Computed values

Q: What does LAK on r²SCAN geometries give for an In atom (bonded to 6 O at 2.15 to 2.28 Å) in a-InGaZnO (In:Ga:Zn = 5:1:3) (pristine, quenched model 3) (remark: such values missed their lab check, which had only other elements; a learned potential made the glass; the sign means little, as η is near 1)?
A: The quadrupole coupling C_Q of ¹¹⁵In is -58 MHz.

Q: What does LAK on r²SCAN geometries give for an In atom (bonded to 6 O; 2.78 Å from the defect) at an O vacancy holding two H (charge +2; as one H on metal and a hydroxyl; the missing O was bonded to 4 In; nearest metals In at 2.1 Å, In at 2.2 Å, In at 2.3 Å, In at 2.7 Å and In at 3.6 Å) in a-InGaZnO (In:Ga:Zn = 4:1:1) (remark: such values missed their lab check, which had only other elements; a learned potential made the glass; includes a lasting rearrangement of the glass)?
A: The quadrupole coupling C_Q of ¹¹⁵In is 114 MHz.

Task: estimate the r²SCAN result for an In atom (bonded to 6 O; 2.88 Å from the defect) at interstitial H (charge +1; as a hydroxyl; nearest metals In at 2.4 Å, Ga at 2.7 Å, In at 2.7 Å, In at 2.8 Å and In at 2.9 Å) in amorphous In-Ga oxide (In:Ga = 3:1) (remark: such values missed their lab check, which had only other elements; a learned potential made the glass).
Answer: quadrupole coupling C_Q of ¹¹⁵In -350 MHz and field-gradient asymmetry η 0.67

Q: What does r²SCAN give for an In atom (bonded to 5 O at 2.05 to 2.45 Å) in amorphous In-Zn oxide (In:Zn = 1:1) (defect-free, quenched sample 2) (remark: such values missed their lab check, which had only other elements; a learned potential made the glass; the sign means little, as η is near 1)?
A: The quadrupole coupling C_Q of ¹¹⁵In is 225 MHz and the field-gradient asymmetry η is 0.93.

Task: estimate the LAK on r²SCAN geometries result for an In atom (bonded to 4 O; 3.80 Å from the defect) at an O vacancy (charge 0; the missing O was bonded to 3 In; nearest metals In at 1.3 Å, In at 1.9 Å, In at 2.6 Å, In at 3.6 Å and Zn at 3.8 Å) in a-InGaZnO (In:Ga:Zn = 3:1:2) (remark: such values missed their lab check, which had only other elements; a learned potential made the glass).
Answer: quadrupole coupling C_Q of ¹¹⁵In 251 MHz

Task: estimate the r²SCAN result for an In atom (bonded to 6 O; 3.56 Å from the defect) at an O vacancy holding one H (charge -1; as H on metal; the missing O was bonded to 3 In and 1 Zn; nearest metals Zn at 1.8 Å, In at 2.2 Å, In at 2.7 Å, In at 2.8 Å and In at 3.4 Å) in a-InGaZnO (In:Ga:Zn = 2:1:1) (remark: such values missed their lab check, which had only other elements; a learned potential made the glass; it may ionize in a larger cell; metals trap two of the electrons, and in HSE06 such forms are almost never as stable as charge +1).
Answer: quadrupole coupling C_Q of ¹¹⁵In -191 MHz and field-gradient asymmetry η 0.74

Task: estimate the HSE06 on r²SCAN geometries result for an In atom (with a share of the trapped electrons; neighbours O at 2.15, 2.21, 2.24, 2.27 and 2.42 Å; nearest metal In at 3.20 Å; 1.81 Å from the defect) at an O vacancy (charge 0; the missing O was bonded to 3 In; nearest metals In at 1.8 Å, In at 1.8 Å, In at 3.0 Å, In at 3.2 Å and In at 3.5 Å) in amorphous In-Ga-Zn oxide (In:Ga:Zn = 10:1:1) (remark: such values missed their lab check, which had only other elements; a learned potential made the glass).
Answer: quadrupole coupling C_Q of ¹¹⁵In -164 MHz and field-gradient asymmetry η 0.11

Q: What does HSE06 on r²SCAN geometries give for an In atom (bonded to 5 O at 2.02 to 2.27 Å) in a-InGaZnO (In:Ga:Zn = 2:1:2) (pristine, quenched model 3) (remark: such values missed their lab check, which had only other elements; a learned potential made the glass; the sign means little, as η is near 1)?
A: The quadrupole coupling C_Q of ¹¹⁵In is -208 MHz.

Task: estimate the HSE06 on r²SCAN geometries result for an In atom (bonded to 5 O; 2.94 Å from the defect) at interstitial H (charge -1; as a hydroxyl; nearest metals In at 2.2 Å, Zn at 2.4 Å, Zn at 2.5 Å, In at 2.5 Å and In at 2.9 Å) in a-InGaZnO (In:Ga:Zn = 5:1:6) (remark: such values missed their lab check, which had only other elements; a learned potential made the glass; metals trap two of the electrons, and in HSE06 such forms are almost never as stable as charge +1; includes a lasting rearrangement of the glass).
Answer: quadrupole coupling C_Q of ¹¹⁵In -128 MHz

Task: estimate the LAK on r²SCAN geometries result for an In atom (bonded to 6 O; 3.79 Å from the defect) at an O vacancy holding two H (charge 0; as two H on metals; the missing O was bonded to 4 In; nearest metals In at 2.0 Å, In at 2.2 Å, In at 2.3 Å, In at 2.6 Å and In at 3.7 Å) in amorphous In2O3 (remark: such values missed their lab check, which had only other elements; a learned potential made the glass).
Answer: quadrupole coupling C_Q of ¹¹⁵In 180 MHz

Q: What does HSE06 on r²SCAN geometries give for an In atom (bonded to 6 O; 2.70 Å from the defect) at interstitial H (charge -1; as a hydroxyl; nearest metals Ga at 2.7 Å, In at 2.7 Å, In at 2.8 Å, In at 2.9 Å and In at 3.1 Å) in a-InGaZnO (In:Ga:Zn = 2:2:1) (remark: such values missed their lab check, which had only other elements; a learned potential made the glass; metals trap two of the electrons, and in HSE06 such forms are almost never as stable as charge +1)?
A: The quadrupole coupling C_Q of ¹¹⁵In is 308 MHz.

Task: estimate the HSE06 on r²SCAN geometries result for an In atom (bonded to 6 O at 2.07 to 2.58 Å) in amorphous In-Zn-O with In:Zn = 5:1 (pristine, quenched model 2) (remark: such values missed their lab check, which had only other elements; a learned potential made the glass).
Answer: quadrupole coupling C_Q of ¹¹⁵In 305 MHz

Task: estimate the LAK on r²SCAN geometries result for an In atom (bonded to 6 O; 3.86 Å from the defect) at an O vacancy holding two H (charge 0; as two H on metals; the missing O was bonded to 2 Ga and 1 Zn; nearest metals Ga at 1.9 Å, Zn at 2.1 Å, Ga at 2.5 Å, Ga at 3.1 Å and Zn at 3.4 Å) in amorphous InGaZnO4 (remark: such values missed their lab check, which had only other elements; a learned potential made the glass; the sign means little, as η is near 1).
Answer: quadrupole coupling C_Q of ¹¹⁵In 203 MHz

Q: What does HSE06 on r²SCAN geometries give for an In atom (bonded to 6 O; 3.07 Å from the defect) at interstitial H (charge -1; as a hydroxyl; nearest metals Zn at 2.4 Å, Zn at 2.5 Å, Ga at 2.5 Å, Zn at 2.8 Å and In at 3.1 Å) in a-InGaZnO (In:Ga:Zn = 1:3:2) (remark: such values missed their lab check, which had only other elements; a learned potential made the glass; metals trap two of the electrons, and in HSE06 such forms are almost never as stable as charge +1; includes a lasting rearrangement of the glass)?
A: The quadrupole coupling C_Q of ¹¹⁵In is 115 MHz.

Q: What does r²SCAN give for an In atom (bonded to 4 O and 1 H; to 5 O without the defect; 1.82 Å from the defect) at interstitial H (charge -1; as H on metal; nearest metals Zn at 1.7 Å, In at 1.8 Å, Zn at 3.0 Å, In at 3.2 Å and In at 3.3 Å) in amorphous In-Zn-O with In:Zn = 2:1 (remark: such values missed their lab check, which had only other elements; a learned potential made the glass; usually not the lowest form at this charge)?
A: The quadrupole coupling C_Q of ¹¹⁵In is 177 MHz and the field-gradient asymmetry η is 0.75.

Q: What does LAK on r²SCAN geometries give for an In atom (bonded to 5 O; 2.40 Å from the defect) at interstitial H (charge -1; as a hydroxyl; nearest metals Ga at 2.4 Å, In at 2.4 Å, Ga at 2.6 Å, Ga at 2.7 Å and Ga at 3.3 Å) in a-InGaZnO (In:Ga:Zn = 1:4:1) (remark: such values missed their lab check, which had only other elements; a learned potential made the glass; metals trap two of the electrons, and in HSE06 such forms are almost never as stable as charge +1; includes a lasting rearrangement of the glass)?
A: The quadrupole coupling C_Q of ¹¹⁵In is -129 MHz.

Q: What does r²SCAN give for an In atom (bonded to 6 O at 2.09 to 2.54 Å) in amorphous In-Ga oxide (In:Ga = 1:5) (defect-free, quenched sample 1) (remark: such values missed their lab check, which had only other elements; a learned potential made the glass; the sign means little, as η is near 1)?
A: The quadrupole coupling C_Q of ¹¹⁵In is -167 MHz and the field-gradient asymmetry η is 0.99.

Task: estimate the r²SCAN with semicore states result for an In atom (bonded to 4 O at 2.01 to 2.12 Å) in amorphous In-Ga-O with In:Ga = 1:1 (pristine, quenched model 4) (remark: such values missed their lab check, which had only other elements; a learned potential made the glass).
Answer: quadrupole coupling C_Q of ¹¹⁵In -355 MHz

Task: estimate the r²SCAN with semicore states result for an In atom (bonded to 6 O at 2.12 to 2.28 Å) in a-InGaZnO (In:Ga:Zn = 3:2:1) (pristine, quenched model 2) (remark: such values missed their lab check, which had only other elements; a learned potential made the glass; the sign means little, as η is near 1).
Answer: quadrupole coupling C_Q of ¹¹⁵In 153 MHz

Q: What does HSE06 on r²SCAN geometries give for an In atom (bonded to 5 O; 3.77 Å from the defect) at an O vacancy (charge 0; the missing O was bonded to 3 In and 1 Zn; nearest metals In at 1.7 Å, In at 2.1 Å, Zn at 2.4 Å, In at 2.7 Å and Zn at 3.1 Å) in amorphous In-Ga-Zn oxide (In:Ga:Zn = 4:2:3) (remark: such values missed their lab check, which had only other elements; a learned potential made the glass; it may ionize in a larger cell; the sign means little, as η is near 1)?
A: The quadrupole coupling C_Q of ¹¹⁵In is 174 MHz.

Task: estimate the LAK on r²SCAN geometries result for an In atom (bonded to 5 O; to 6 O without the defect; 2.62 Å from the defect) at an O vacancy holding two H (charge +2; as one H on metal and a hydroxyl; the missing O was bonded to 2 In and 2 Zn; nearest metals Zn at 1.8 Å, Zn at 2.3 Å, In at 2.5 Å, In at 2.6 Å and Zn at 2.8 Å) in amorphous In-Zn-O with In:Zn = 1:3 (remark: such values missed their lab check, which had only other elements; a learned potential made the glass).
Answer: quadrupole coupling C_Q of ¹¹⁵In 348 MHz

Task: estimate the LAK on r²SCAN geometries result for an In atom (bonded to 5 O; 2.83 Å from the defect) at interstitial H (charge +1; as a hydroxyl; nearest metals Ga at 2.5 Å, Zn at 2.5 Å, Zn at 2.6 Å, Zn at 2.7 Å and In at 2.8 Å) in a-InGaZnO (In:Ga:Zn = 1:1:4) (remark: such values missed their lab check, which had only other elements; a learned potential made the glass).
Answer: quadrupole coupling C_Q of ¹¹⁵In 188 MHz

Task: estimate the HSE06 on r²SCAN geometries result for an In atom (neighbours O at 2.06, 2.10, 2.31 and 2.32 Å; H at 1.72 Å; nearest metal Zn at 3.08 Å; 1.72 Å from the defect) at an O vacancy holding one H (charge +1; as H on metal; the missing O was bonded to 2 In and 2 Zn; nearest metals In at 1.9 Å, Zn at 2.5 Å, In at 2.6 Å, Zn at 3.0 Å and Zn at 3.4 Å) in a-InGaZnO (In:Ga:Zn = 1:1:2) (remark: such values missed their lab check, which had only other elements; a learned potential made the glass; the sign means little, as η is near 1).
Answer: quadrupole coupling C_Q of ¹¹⁵In -390 MHz and field-gradient asymmetry η 0.92

Task: estimate the HSE06 on r²SCAN geometries result for an In atom (bonded to 6 O at 2.09 to 2.24 Å) in amorphous In-Ga-O with In:Ga = 1:2 (pristine, quenched model 1) (remark: such values missed their lab check, which had only other elements; a learned potential made the glass).
Answer: quadrupole coupling C_Q of ¹¹⁵In 179 MHz

Task: estimate the LAK on r²SCAN geometries result for an In atom (neighbours O at 2.11, 2.23, 2.24, 2.25 and 2.62 Å; H at 1.73 Å; nearest metal Ga at 3.12 Å; 1.73 Å from the defect) at interstitial H (charge -1; as H on metal; nearest metals In at 1.7 Å, Ga at 2.6 Å, Zn at 2.7 Å, Ga at 2.8 Å and Zn at 3.1 Å) in a-InGaZnO (In:Ga:Zn = 2:1:3) (remark: such values missed their lab check, which had only other elements; a learned potential made the glass; usually not the lowest form at this charge; includes a lasting rearrangement of the glass).
Answer: quadrupole coupling C_Q of ¹¹⁵In -466 MHz and field-gradient asymmetry η 0.38